Within r2SCAN+rVV10, the ligand transfer F* + HBr → Br* + HF, which hands Br to a top Hf atom (originally bonded to 6 F) on HfF$_4$ surface with (100) orientation (simulation cell with a 1.52 nm² cross-section parallel to the surface) is found to have a r(Br-Hf) at the TS, bond formed of 2.79 Å, a r(H-F) at the TS, bond formed of 1.33 Å, an interatomic H-Br distance in the activated complex (bond cleaved by the reaction) of 1.58 Å, an interatomic F-Hf distance in the activated complex (bond cleaved by the reaction) of 2.04 Å and a lower bound for the TS imaginary mode (magnitude) of 364 cm-1.